Calculated properties

r2SCAN+rVV10 predicts that a free-standing (001) film of 10 cation layers cut from rutile (P42/mnm) SnO2 (with 1 HF taken up on each face per 23 Å² cell) (remark: not checked against measurements; sensitive to the arrangement of H) has an average cation Bader charge in cation layer 1 (counted from the surface with the higher vacuum level) of 2.56 e, an average cation Bader charge in cation layer 2 (counted from the surface with the higher vacuum level) of 2.60 e, an average cation Bader charge in cation layer 3 (counted from the surface with the higher vacuum level) of 2.60 e, an average cation Bader charge in cation layer 4 (counted from the surface with the higher vacuum level) of 2.60 e, an average cation Bader charge in cation layer 5 (counted from the surface with the higher vacuum level) of 2.60 e and an average cation Bader charge in cation layer 6 (counted from the surface with the higher vacuum level) of 2.60 e.

r2SCAN+rVV10 gives a free-standing Hf0.5Zr0.5O2 slab (parent phase: monoclinic P21/c, orientation: (011), cation layers: 8) (Hf/Zr alternating plane by plane, after adsorption of 3 NH3 per side per 38 Å² cell) (remark: not checked against measurements; sensitive to the arrangement of H) an average cation Bader charge in cation layer 1 (counted from the surface with the higher vacuum level) of 2.64 e, an average cation Bader charge in cation layer 2 (counted from the surface with the higher vacuum level) of 2.65 e, an average cation Bader charge in cation layer 3 (counted from the surface with the higher vacuum level) of 2.66 e, an average cation Bader charge in cation layer 4 (counted from the surface with the higher vacuum level) of 2.66 e, an average cation Bader charge in cation layer 5 (counted from the surface with the higher vacuum level) of 2.66 e and an average cation Bader charge in cation layer 6 (counted from the surface with the higher vacuum level) of 2.66 e.

r2SCAN+rVV10 predicts that a free-standing (100) film of 6 cation layers cut from cubic (fluorite, Fm-3m) CeO2 (with 1 × (O replaced by 2 Cl) on each face per 29 Å² cell) (remark: not checked against measurements) has a layer-averaged cation Bader charge (cation layer 1 from the surface, mean of top and bottom) of 2.29 e, a layer-averaged cation Bader charge (cation layer 2 from the surface, mean of top and bottom) of 2.38 e and a layer-averaged cation Bader charge (cation layer 3 from the surface, mean of top and bottom) of 2.38 e.